## CdMnTe2 (#8), -0.75% biaxial strain parallel to (001)
PBEsol results
remark: doubtful
harmonic average of the effective mass of holes over crystal directions: 0.331 m_0

## Ga2AlP3 (#119)
PBEsol results
harmonic average of the effective mass of holes over crystal directions: 0.249 m_0
G_Hill: 49.77 GPa
Young's modulus (Voigt–Reuss–Hill average): 124.7 GPa
elastic stiffness constant C11: 159.2 GPa
elastic stiffness constant C12: 32.21 GPa

## LaCuSTe (#14), -1.5% biaxial strain parallel to (010)
PBEsol results
remark: doubtful: the gap is so narrow that the bands may be inverted
harmonic average of the effective mass of holes over crystal directions: 0.256 m_0

## antifluorite Mg2Sn
r²SCAN results
remark: doubtful: the gap is so narrow that the bands may be inverted
harmonic average of the effective mass of holes over crystal directions: 0.186 m_0
experiment: hole mass 1.3 m_e (antifluorite)

## Sn3N4 (#220)
PBEsol results
remark: doubtful
harmonic average of the effective mass of holes over crystal directions: 0.862 m_0

## CuPt-type InAlP2
GLLB-SC results
harmonic average of the effective mass of holes over crystal directions: 0.308 m_0

## LaScO3 (#156)
LDA results
harmonic average of the effective mass of holes over crystal directions: 2.093 m_0

## Cu2AlGaO4 (#44), -1% biaxial strain parallel to (001)
r2SCAN+D4 results
remark: doubtful
harmonic average of the effective mass of holes over crystal directions: 2.176 m_0

## HfZr3O8 (#65)
PBEsol results
harmonic average of the effective mass of holes over crystal directions: 1.944 m_0

## GeSnO4 (#5)
LDA results
remark: doubtful
harmonic average of the effective mass of holes over crystal directions: 4.894 m_0

## WMo3O12 (Pm), +4.5% biaxial strain in the (001) plane
PBE results
harmonic average of the effective mass of holes over crystal directions: 2.431 m_0

## Pb3Hf2SnO9 (#8)
r²SCAN results
remark: doubtful
harmonic average of the effective mass of holes over crystal directions: 0.912 m_0

## CdZn3S3Se (#6)
WC results
harmonic average of the effective mass of holes over crystal directions: 0.348 m_0

## HfTiO4 (#7)
PBEsol results
harmonic average of the effective mass of holes over crystal directions: 1.237 m_0

## LaBiGa2O6 (P4/mmm), at 9 GPa
PBE results
remark: doubtful
harmonic average of the effective mass of holes over crystal directions: 1.264 m_0

## KSrCO3F (#187), +1% biaxial strain parallel to (0001)
GLLB-SC results
remark: doubtful
harmonic average of the effective mass of holes over crystal directions: 2.731 m_0

## ilmenite-type MgGeO3 (#148)
r²SCAN results
remark: doubtful
harmonic average of the effective mass of holes over crystal directions: 1.966 m_0

## Zn5SSe2Te2 (R3m), +2.4% uniaxial strain along [11-20]
PBE+D3(BJ) results
remark: doubtful: the gap is so narrow that the bands may be inverted
harmonic average of the effective mass of holes over crystal directions: 0.177 m_0

## YScGa4N6 (#8), +1.6% (100) biaxial strain, out-of-plane dimension fixed
PBEsol results
harmonic average of the effective mass of holes over crystal directions: 1.403 m_0
strain energy Es: 6.753 meV/atom
average in-plane stress (tensile positive): 5.337 GPa

## Pb2SnGeF8 (P4mm)
LDA results
harmonic average of the effective mass of holes over crystal directions: 2.853 m_0

## cubic perovskite BaTiO3, -2.4% [110] uniaxial strain
TPSS results
remark: doubtful
harmonic average of the effective mass of holes over crystal directions: 1.165 m_0

## HgZn5S6 (#6), lattice fixed to that of HgZn5Se6
r²SCAN results
harmonic average of the effective mass of holes over crystal directions: 0.399 m_0

## SnSiS4 (#5)
LDA results
remark: doubtful
harmonic average of the effective mass of holes over crystal directions: 1.195 m_0

## BaSrZrTiO6 (#25), uniaxially strained by +1.5% along [001], zero transverse strain
PBE results
remark: doubtful
harmonic average of the effective mass of holes over crystal directions: 1.358 m_0